Relaxed structures from a DFT study of interstitial Ge at the Lomer edge dislocation in Ge (Fd-3m)

They can include metastable forms and reference structures, such as a clean host or a free molecule. Learned potentials proposed many of the starting structures, and made any amorphous part.

The defect in the dipole's cell (Ge561, charge -1, net moment 1 μB), relaxed in r2SCAN:
561
Lattice="19.962 -20.1924 -2.0262 19.9653 20.1924 1.9898 0 0 16.0607" pbc="T T T"
Ge 32.735 -6.358 -0.065
Ge 20.054 -18.035 -0.022
Ge 18.169 -16.556 -0.022
Ge 22.157 -16.591 -0.025
Ge 20.49 -12.274 -0.022
Ge 24.505 -12.266 -0.027
Ge 16.583 -12.224 -0.018
Ge 12.657 -12.1 -0.016
Ge 10.646 -10.772 -0.014
Ge 14.659 -10.775 -0.017
Ge 18.555 -10.802 -0.019
Ge 22.498 -10.821 -0.025
Ge 26.572 -10.839 -0.029
Ge 8.657 -6.778 -0.012
Ge 12.647 -6.778 -0.016
Ge 16.519 -6.615 -0.018
Ge 20.392 -6.493 -0.023
Ge 24.429 -6.445 -0.025
Ge 28.592 -6.284 -0.013
Ge 10.651 -5.478 -0.014
Ge 6.797 -5.268 -0.012
Ge 14.508 -5.269 -0.016
Ge 18.35 -5.058 -0.02
Ge 22.326 -5.026 -0.02
Ge 34.885 -4.975 -0.041
Ge 26.399 -4.943 -0.024
Ge 30.725 -4.834 -0.044
Ge 9.403 -1.312 -0.014
Ge 11.893 -1.314 -0.014
Ge 5.651 -0.819 -0.009
Ge 15.637 -0.819 -0.02
Ge 1.627 -0.742 -0.009
Ge 19.651 -0.736 -0.024
Ge 23.67 -0.668 -0.03
Ge 37.522 -0.687 -0.044
Ge 33.424 -0.591 -0.016
Ge 19.702 -19.443 1.989
Ge 22.339 -15.156 1.983
Ge 18.356 -15.139 1.986
Ge 20.393 -13.702 1.985
Ge 24.428 -13.734 1.98
Ge 16.507 -13.6 1.987
Ge 10.65 -9.435 1.993
Ge 14.663 -9.433 1.99
Ge 18.559 -9.405 1.988
Ge 22.501 -9.367 1.982
Ge 26.577 -9.334 1.979
Ge 30.624 -9.327 1.976
Ge 8.639 -8.108 1.996
Ge 12.66 -8.109 1.992
Ge 16.586 -7.986 1.989
Ge 20.486 -7.922 1.985
Ge 24.501 -7.914 1.981
Ge 28.594 -7.821 1.977
Ge 10.653 -4.177 1.994
Ge 6.891 -3.908 1.996
Ge 14.416 -3.908 1.992
Ge 18.145 -3.641 1.987
Ge 22.09 -3.587 1.984
Ge 26.119 -3.492 1.981
Ge 35.21 -3.539 1.971
Ge 31.139 -3.438 1.974
Ge 8.885 -2.601 1.994
Ge 12.419 -2.601 1.994
Ge 5.225 -2.218 2
Ge 16.08 -2.216 1.989
Ge 20.002 -2.143 1.987
Ge 23.978 -2.09 1.984
Ge 33.285 -2.093 1.97
Ge 37.296 -2.115 1.968
Ge 27.779 -1.728 1.983
Ge 30.152 -1.248 1.985
Ge 8.28 1.974 1.998
Ge 13.007 1.975 1.991
Ge 4.114 2.116 2.002
Ge 17.167 2.121 1.987
Ge 21.18 2.171 1.984
Ge 36.065 2.212 1.97
Ge 25.085 2.275 1.982
Ge 28.818 2.588 1.977
Ge 32.347 2.55 1.976
Ge 10.643 3.245 1.994
Ge 6.308 3.5 1.998
Ge 14.975 3.502 1.991
Ge 19.081 3.61 1.987
Ge 23.037 3.682 1.984
Ge 26.819 3.903 1.978
Ge 34.356 3.867 1.974
Ge 30.597 4.154 1.975
Ge 8.625 7.836 1.996
Ge 12.675 7.832 1.992
Ge 16.758 7.92 1.989
Ge 20.762 7.932 1.984
Ge 24.669 7.981 1.98
Ge 28.6 8.094 1.978
Ge 10.652 9.343 1.994
Ge 14.695 9.341 1.989
Ge 18.757 9.376 1.987
Ge 22.699 9.401 1.981
Ge 26.598 9.421 1.979
Ge 24.753 13.579 1.979
Ge 16.874 13.722 1.979
Ge 20.888 13.696 1.982
Ge 22.923 15.133 1.983
Ge 18.957 15.157 1.985
Ge 20.057 -18.034 3.995
Ge 18.173 -16.554 3.995
Ge 22.159 -16.589 3.992
Ge 20.49 -12.274 3.993
Ge 24.505 -12.266 3.988
Ge 16.582 -12.225 3.994
Ge 12.658 -12.1 3.997
Ge 10.648 -10.772 4.001
Ge 14.66 -10.775 3.997
Ge 18.555 -10.803 3.994
Ge 22.499 -10.821 3.989
Ge 26.572 -10.839 3.986
Ge 8.658 -6.778 4.004
Ge 12.647 -6.778 4
Ge 16.519 -6.615 3.998
Ge 20.391 -6.493 3.992
Ge 24.428 -6.445 3.987
Ge 32.734 -6.356 4.013
Ge 28.592 -6.283 3.968
Ge 10.652 -5.478 4.002
Ge 6.797 -5.268 4.004
Ge 14.509 -5.269 4
Ge 18.349 -5.059 3.994
Ge 22.325 -5.026 3.988
Ge 34.885 -4.973 3.983
Ge 26.399 -4.944 3.984
Ge 30.725 -4.832 3.993
Ge 9.403 -1.312 4.003
Ge 11.892 -1.313 4.002
Ge 5.651 -0.82 4.009
Ge 15.637 -0.819 3.997
Ge 1.627 -0.742 4.012
Ge 19.651 -0.736 3.997
Ge 23.668 -0.668 3.999
Ge 37.522 -0.687 3.98
Ge 33.424 -0.592 3.958
Ge 27.576 -0.428 4.034
Ge 7.874 0.558 4.006
Ge 13.415 0.559 3.999
Ge 3.776 0.697 4.011
Ge 17.504 0.704 3.996
Ge 21.527 0.762 3.994
Ge 35.629 0.816 3.979
Ge 25.453 0.947 4.048
Ge 31.819 1.239 3.974
Ge 29.31 1.275 3.979
Ge 10.646 4.782 4.002
Ge 6.441 4.963 4.006
Ge 14.85 4.963 3.999
Ge 18.912 5.042 3.996
Ge 22.874 5.086 3.996
Ge 34.46 5.242 3.976
Ge 26.741 5.264 3.987
Ge 30.607 5.458 3.982
Ge 8.596 6.316 4.004
Ge 12.696 6.315 4.001
Ge 16.825 6.456 3.998
Ge 20.845 6.512 3.996
Ge 24.732 6.612 3.988
Ge 28.612 6.763 3.986
Ge 32.603 6.759 3.98
Ge 14.705 10.841 3.999
Ge 18.768 10.823 3.996
Ge 22.705 10.794 3.989
Ge 26.601 10.761 3.987
Ge 24.679 12.21 3.988
Ge 16.773 12.271 3.997
Ge 20.78 12.274 3.992
Ge 12.704 12.358 4.001
Ge 23.134 16.549 3.991
Ge 19.211 16.585 3.994
Ge 21.275 18.039 3.991
Ge 19.69 -19.444 6.001
Ge 22.339 -15.155 5.999
Ge 18.358 -15.136 6.002
Ge 20.395 -13.701 6
Ge 24.428 -13.733 5.996
Ge 16.513 -13.595 6.004
Ge 10.651 -9.435 6.009
Ge 14.663 -9.435 6.006
Ge 18.558 -9.407 6.003
Ge 22.501 -9.368 5.997
Ge 26.579 -9.329 5.99
Ge 30.62 -9.324 5.99
Ge 8.64 -8.108 6.011
Ge 12.661 -8.109 6.007
Ge 16.586 -7.987 6.005
Ge 20.485 -7.923 6
Ge 24.499 -7.914 5.994
Ge 28.593 -7.805 5.982
Ge 10.649 -4.176 6.009
Ge 6.878 -3.906 6.012
Ge 14.421 -3.908 6.008
Ge 18.165 -3.641 6.002
Ge 22.14 -3.594 5.998
Ge 26.251 -3.484 5.992
Ge 34.971 -3.499 5.985
Ge 30.618 -3.22 5.954
Ge 8.877 -2.6 6.01
Ge 12.42 -2.602 6.009
Ge 5.203 -2.219 6.015
Ge 16.092 -2.218 6.004
Ge 20.034 -2.149 6.001
Ge 24.049 -2.098 5.995
Ge 37.166 -2.11 5.983
Ge 32.994 -1.977 5.978
Ge 28.189 -1.93 5.954
Ge 8.28 1.974 6.014
Ge 13.009 1.975 6.007
Ge 4.115 2.116 6.018
Ge 17.169 2.12 6.005
Ge 21.184 2.17 6.004
Ge 36.069 2.216 5.982
Ge 25.074 2.299 6.047
Ge 28.814 2.594 5.983
Ge 32.373 2.558 5.972
Ge 10.643 3.245 6.011
Ge 6.309 3.5 6.014
Ge 14.976 3.502 6.008
Ge 19.084 3.609 6.005
Ge 23.026 3.698 6.025
Ge 26.82 3.914 6.003
Ge 34.37 3.882 5.986
Ge 30.605 4.148 5.985
Ge 8.625 7.836 6.011
Ge 12.675 7.833 6.01
Ge 16.759 7.92 6.007
Ge 20.762 7.932 6.004
Ge 24.67 7.982 5.996
Ge 28.602 8.097 5.992
Ge 10.652 9.344 6.01
Ge 14.695 9.342 6.01
Ge 18.757 9.377 6.006
Ge 22.699 9.402 5.998
Ge 26.599 9.422 5.995
Ge 24.754 13.579 5.997
Ge 16.873 13.724 6.015
Ge 20.887 13.697 6.004
Ge 22.923 15.134 5.998
Ge 18.957 15.157 6.002
Ge 20.052 -18.036 8.009
Ge 18.171 -16.554 8.009
Ge 22.157 -16.59 8.006
Ge 20.491 -12.273 8.008
Ge 24.506 -12.264 8.002
Ge 16.585 -12.223 8.012
Ge 12.659 -12.101 8.015
Ge 10.651 -10.769 8.017
Ge 14.661 -10.775 8.014
Ge 18.556 -10.801 8.011
Ge 22.499 -10.82 8.005
Ge 26.573 -10.835 7.999
Ge 8.654 -6.777 8.019
Ge 12.645 -6.778 8.015
Ge 16.519 -6.615 8.013
Ge 20.391 -6.494 8.008
Ge 24.424 -6.447 8.003
Ge 28.56 -6.293 7.996
Ge 32.665 -6.302 7.993
Ge 10.649 -5.478 8.017
Ge 6.79 -5.268 8.019
Ge 14.508 -5.27 8.015
Ge 18.351 -5.06 8.01
Ge 22.328 -5.03 8.006
Ge 34.827 -4.957 7.994
Ge 26.394 -4.948 7.999
Ge 30.607 -4.756 7.976
Ge 9.402 -1.312 8.017
Ge 11.894 -1.313 8.017
Ge 5.644 -0.821 8.023
Ge 15.648 -0.821 8.012
Ge 1.614 -0.745 8.025
Ge 19.676 -0.741 8.01
Ge 23.714 -0.685 8.006
Ge 37.499 -0.692 7.991
Ge 33.389 -0.561 7.989
Ge 27.813 -0.547 7.993
Ge 7.87 0.556 8.021
Ge 13.421 0.557 8.014
Ge 3.769 0.696 8.025
Ge 17.52 0.7 8.01
Ge 21.558 0.755 8.006
Ge 25.578 0.846 8.005
Ge 35.619 0.82 7.991
Ge 29.349 1.316 7.996
Ge 31.845 1.3 7.997
Ge 10.646 4.782 8.018
Ge 6.441 4.964 8.021
Ge 14.85 4.964 8.016
Ge 18.913 5.042 8.012
Ge 22.87 5.096 8.026
Ge 34.467 5.249 7.992
Ge 26.743 5.276 8.005
Ge 30.612 5.46 7.99
Ge 8.596 6.317 8.019
Ge 12.695 6.315 8.018
Ge 16.825 6.456 8.016
Ge 20.84 6.518 8.019
Ge 24.731 6.618 8.008
Ge 28.618 6.768 8.001
Ge 32.606 6.762 7.995
Ge 14.713 10.827 8.031
Ge 18.768 10.824 8.015
Ge 22.706 10.795 8.006
Ge 26.603 10.762 8.003
Ge 24.68 12.209 8.004
Ge 12.715 12.337 8.034
Ge 16.774 12.266 8.02
Ge 20.78 12.271 8.01
Ge 19.119 16.594 8.01
Ge 23.097 16.552 8.007
Ge 21.221 18.039 8.007
Ge 19.69 -19.444 10.016
Ge 22.34 -15.154 10.013
Ge 18.358 -15.137 10.016
Ge 20.395 -13.701 10.014
Ge 24.429 -13.732 10.01
Ge 16.513 -13.595 10.021
Ge 10.65 -9.434 10.025
Ge 14.662 -9.434 10.021
Ge 18.558 -9.407 10.02
Ge 22.499 -9.368 10.013
Ge 26.573 -9.333 10.009
Ge 30.61 -9.322 10.006
Ge 8.638 -8.107 10.027
Ge 12.66 -8.108 10.023
Ge 16.586 -7.987 10.02
Ge 20.484 -7.923 10.017
Ge 24.498 -7.914 10.011
Ge 28.584 -7.811 10.008
Ge 10.648 -4.176 10.025
Ge 6.876 -3.906 10.026
Ge 14.422 -3.908 10.023
Ge 18.17 -3.641 10.017
Ge 22.15 -3.595 10.014
Ge 26.265 -3.488 10.01
Ge 34.955 -3.495 10.003
Ge 30.61 -3.239 10.005
Ge 8.877 -2.6 10.025
Ge 12.42 -2.602 10.024
Ge 5.199 -2.22 10.03
Ge 16.096 -2.219 10.019
Ge 20.042 -2.151 10.017
Ge 24.064 -2.103 10.014
Ge 37.154 -2.111 9.999
Ge 28.229 -1.957 10.01
Ge 32.982 -1.972 10.002
Ge 8.278 1.974 10.028
Ge 13.012 1.973 10.021
Ge 4.112 2.115 10.032
Ge 17.178 2.117 10.017
Ge 21.199 2.162 10.014
Ge 25.142 2.236 10.013
Ge 36.063 2.215 10
Ge 28.831 2.599 10.007
Ge 32.374 2.585 10.006
Ge 10.644 3.244 10.025
Ge 6.308 3.5 10.028
Ge 14.981 3.499 10.022
Ge 19.096 3.603 10.016
Ge 23.068 3.657 10.014
Ge 26.831 3.91 10.008
Ge 34.377 3.892 10.004
Ge 30.608 4.169 10.006
Ge 8.623 7.837 10.026
Ge 12.672 7.834 10.025
Ge 16.76 7.916 10.028
Ge 20.753 7.945 10.018
Ge 24.67 7.989 10.012
Ge 28.607 8.098 10.009
Ge 10.648 9.347 10.024
Ge 14.697 9.333 10.032
Ge 18.751 9.382 10.022
Ge 22.698 9.405 10.014
Ge 26.602 9.423 10.011
Ge 24.745 13.582 10.011
Ge 16.838 13.741 10.021
Ge 20.87 13.701 10.016
Ge 22.909 15.134 10.014
Ge 18.929 15.159 10.017
Ge 20.057 -18.034 12.022
Ge 18.173 -16.554 12.022
Ge 22.159 -16.589 12.019
Ge 20.49 -12.274 12.024
Ge 24.505 -12.265 12.019
Ge 16.582 -12.226 12.03
Ge 12.658 -12.1 12.031
Ge 10.648 -10.772 12.032
Ge 14.66 -10.775 12.029
Ge 18.555 -10.803 12.028
Ge 22.498 -10.82 12.02
Ge 26.572 -10.836 12.018
Ge 8.653 -6.776 12.034
Ge 12.645 -6.777 12.03
Ge 16.519 -6.615 12.028
Ge 20.392 -6.493 12.023
Ge 24.425 -6.447 12.02
Ge 28.561 -6.293 12.019
Ge 32.665 -6.303 12.017
Ge 10.649 -5.477 12.032
Ge 6.79 -5.268 12.034
Ge 14.508 -5.27 12.03
Ge 18.352 -5.059 12.025
Ge 22.329 -5.03 12.023
Ge 34.827 -4.957 12.011
Ge 26.395 -4.948 12.021
Ge 30.607 -4.756 12.035
Ge 9.402 -1.312 12.032
Ge 11.894 -1.313 12.031
Ge 5.643 -0.821 12.037
Ge 15.648 -0.821 12.026
Ge 1.613 -0.745 12.039
Ge 19.676 -0.741 12.024
Ge 23.714 -0.685 12.022
Ge 37.499 -0.692 12.006
Ge 33.389 -0.56 12.014
Ge 27.814 -0.548 12.029
Ge 7.87 0.556 12.035
Ge 13.421 0.557 12.028
Ge 3.768 0.696 12.039
Ge 17.52 0.7 12.024
Ge 21.558 0.756 12.022
Ge 25.579 0.845 12.021
Ge 35.618 0.82 12.009
Ge 29.349 1.317 12.019
Ge 31.845 1.301 12.015
Ge 10.644 4.781 12.032
Ge 6.44 4.964 12.035
Ge 14.85 4.962 12.028
Ge 18.918 5.035 12.023
Ge 22.871 5.094 12.002
Ge 34.468 5.25 12.015
Ge 26.745 5.274 12.014
Ge 30.612 5.459 12.022
Ge 8.595 6.317 12.033
Ge 12.693 6.313 12.03
Ge 16.832 6.445 12.027
Ge 20.843 6.515 12.013
Ge 24.733 6.615 12.014
Ge 28.619 6.767 12.016
Ge 32.606 6.761 12.013
Ge 18.756 10.831 12.028
Ge 22.7 10.798 12.021
Ge 26.6 10.763 12.018
Ge 14.688 10.852 12.029
Ge 24.676 12.211 12.018
Ge 16.757 12.277 12.029
Ge 20.771 12.275 12.023
Ge 12.675 12.377 12.031
Ge 19.109 16.594 12.025
Ge 23.091 16.552 12.022
Ge 21.214 18.038 12.022
Ge 19.702 -19.442 14.028
Ge 22.338 -15.156 14.029
Ge 18.355 -15.139 14.033
Ge 20.393 -13.702 14.03
Ge 24.427 -13.734 14.026
Ge 16.507 -13.6 14.038
Ge 10.65 -9.435 14.039
Ge 14.663 -9.434 14.036
Ge 18.559 -9.406 14.034
Ge 22.501 -9.368 14.028
Ge 26.579 -9.329 14.027
Ge 30.62 -9.325 14.022
Ge 8.639 -8.109 14.041
Ge 12.66 -8.109 14.037
Ge 16.586 -7.987 14.035
Ge 20.485 -7.922 14.031
Ge 24.5 -7.914 14.028
Ge 28.593 -7.805 14.033
Ge 10.649 -4.176 14.04
Ge 6.878 -3.906 14.041
Ge 14.421 -3.908 14.037
Ge 18.165 -3.641 14.032
Ge 22.141 -3.594 14.031
Ge 26.252 -3.484 14.028
Ge 34.971 -3.498 14.02
Ge 8.877 -2.6 14.04
Ge 12.42 -2.602 14.039
Ge 5.203 -2.219 14.045
Ge 16.092 -2.217 14.035
Ge 20.035 -2.149 14.033
Ge 24.049 -2.098 14.034
Ge 37.165 -2.11 14.014
Ge 32.993 -1.977 14.026
Ge 8.28 1.974 14.042
Ge 13.008 1.974 14.035
Ge 4.114 2.116 14.046
Ge 17.169 2.119 14.03
Ge 21.185 2.168 14.027
Ge 36.069 2.216 14.018
Ge 25.075 2.298 13.979
Ge 28.815 2.591 14.034
Ge 32.374 2.56 14.039
Ge 10.643 3.244 14.039
Ge 6.309 3.5 14.042
Ge 14.976 3.5 14.035
Ge 19.086 3.605 14.032
Ge 23.027 3.697 14.004
Ge 26.821 3.913 14.015
Ge 34.37 3.883 14.021
Ge 30.604 4.148 14.027
Ge 8.623 7.837 14.041
Ge 12.672 7.833 14.037
Ge 16.761 7.914 14.027
Ge 20.763 7.93 14.025
Ge 24.67 7.981 14.024
Ge 28.602 8.096 14.024
Ge 10.648 9.346 14.04
Ge 14.698 9.333 14.026
Ge 18.757 9.373 14.028
Ge 22.7 9.4 14.025
Ge 26.599 9.421 14.024
Ge 24.745 13.581 14.026
Ge 16.837 13.741 14.035
Ge 20.869 13.702 14.031
Ge 22.909 15.134 14.029
Ge 18.929 15.16 14.033
Ge 30.618 -3.22 14.058
Ge 28.192 -1.932 14.067
Ge 27.579 -0.432 15.989
Ge 7.874 0.558 16.05
Ge 13.415 0.559 16.044
Ge 17.505 0.703 16.039
Ge 21.529 0.76 16.037
Ge 35.629 0.817 16.021
Ge 25.456 0.946 15.977
Ge 31.821 1.241 16.037
Ge 29.313 1.271 16.037
Ge 10.645 4.782 16.047
Ge 14.85 4.963 16.043
Ge 18.912 5.041 16.038
Ge 22.874 5.085 16.031
Ge 34.46 5.242 16.032
Ge 26.74 5.264 16.03
Ge 30.607 5.458 16.029
Ge 8.595 6.316 16.049
Ge 12.695 6.314 16.045
Ge 16.825 6.456 16.04
Ge 20.845 6.511 16.036
Ge 24.732 6.612 16.032
Ge 28.612 6.763 16.031
Ge 32.603 6.759 16.028
Ge 14.713 10.826 16.028
Ge 18.77 10.819 16.035
Ge 22.706 10.792 16.033
Ge 26.602 10.761 16.032
Ge 24.68 12.209 16.032
Ge 12.715 12.336 16.027
Ge 16.776 12.262 16.034
Ge 20.78 12.27 16.035
Ge 19.119 16.594 16.04
Ge 23.097 16.552 16.037
Ge 21.221 18.039 16.037
Ge 3.776 0.697 16.053
Ge 6.44 4.963 16.051
